Computed values

isolated system of one neutral antimony atom and one neutral thallium atom, putative electronic ground state; scalar-relativistic r2SCAN; energy separation of the two lowest-lying electronic configurations found at an internuclear distance of 2 Å: 0.47 eV; energy separation of the two lowest-lying electronic configurations found at an internuclear distance of 2.2 Å: 0.14 eV; energy separation of the two lowest-lying electronic configurations found at an internuclear distance of 2.4 Å: 0.56 eV; energy separation of the two lowest-lying electronic configurations found at an internuclear distance of 2.6 Å: 0.13 eV
isolated system of one neutral hydrogen atom and one neutral hafnium atom, putative electronic ground state; scalar-relativistic r2SCAN; energy separation of the two lowest-lying electronic configurations found at an internuclear distance of 1.4 Å: 0.06 eV
isolated system of one neutral cesium atom and one neutral lanthanum atom, putative electronic ground state; scalar-relativistic r2SCAN; energy separation of the two lowest-lying electronic configurations found at an internuclear distance of 2.8 Å: 0.01 eV; energy separation of the two lowest-lying electronic configurations found at an internuclear distance of 3 Å: 0.01 eV; energy separation of the two lowest-lying electronic configurations found at an internuclear distance of 3.25 Å: 0.06 eV
isolated system of one neutral lithium atom and one neutral hafnium atom, putative electronic ground state; scalar-relativistic r2SCAN; energy separation of the two lowest-lying electronic configurations found at an internuclear distance of 0.6 Å: 0.55 eV; energy separation of the two lowest-lying electronic configurations found at an internuclear distance of 0.7 Å: 0.79 eV; energy separation of the two lowest-lying electronic configurations found at an internuclear distance of 0.8 Å: 0.86 eV; energy separation of the two lowest-lying electronic configurations found at an internuclear distance of 0.9 Å: 0.83 eV; energy separation of the two lowest-lying electronic configurations found at an internuclear distance of 1 Å: 0.75 eV; energy separation of the two lowest-lying electronic configurations found at an internuclear distance of 1.1 Å: 0.65 eV
an isolated pair of neutral C and V atoms, lowest electronic state found; scalar-relativistic r2SCAN; energy separation of the two lowest-lying electronic configurations found at an internuclear distance of 1.4 Å: 0.48 eV
isolated system of one neutral strontium atom and one neutral cadmium atom, putative electronic ground state; scalar-relativistic r2SCAN; energy separation of the two lowest-lying electronic configurations found at an internuclear distance of 2 Å: 0.11 eV; energy separation of the two lowest-lying electronic configurations found at an internuclear distance of 2.2 Å: 0.38 eV; energy separation of the two lowest-lying electronic configurations found at an internuclear distance of 2.4 Å: 0.34 eV; energy separation of the two lowest-lying electronic configurations found at an internuclear distance of 2.6 Å: 0.09 eV; energy separation of the two lowest-lying electronic configurations found at an internuclear distance of 2.8 Å: 0.15 eV; energy separation of the two lowest-lying electronic configurations found at an internuclear distance of 3 Å: 0.38 eV
isolated system of one neutral iodine atom and one neutral platinum atom, putative electronic ground state; scalar-relativistic r2SCAN; energy separation of the two lowest-lying electronic configurations found at an internuclear distance of 0.4 Å: 0.59 eV; energy separation of the two lowest-lying electronic configurations found at an internuclear distance of 0.5 Å: 0.62 eV; energy separation of the two lowest-lying electronic configurations found at an internuclear distance of 0.6 Å: 0.29 eV; energy separation of the two lowest-lying electronic configurations found at an internuclear distance of 0.7 Å: 0.35 eV; energy separation of the two lowest-lying electronic configurations found at an internuclear distance of 0.8 Å: 0.18 eV; energy separation of the two lowest-lying electronic configurations found at an internuclear distance of 0.9 Å: 0.70 eV
isolated system of one neutral copper atom and one neutral lead atom, putative electronic ground state; scalar-relativistic r2SCAN; energy separation of the two lowest-lying electronic configurations found at an internuclear distance of 0.35 Å: 0.34 eV; energy separation of the two lowest-lying electronic configurations found at an internuclear distance of 0.9 Å: 0.70 eV; energy separation of the two lowest-lying electronic configurations found at an internuclear distance of 1 Å: 0.96 eV; energy separation of the two lowest-lying electronic configurations found at an internuclear distance of 1.1 Å: 0.38 eV; energy separation of the two lowest-lying electronic configurations found at an internuclear distance of 1.4 Å: 0.85 eV; energy separation of the two lowest-lying electronic configurations found at an internuclear distance of 1.5 Å: 0.36 eV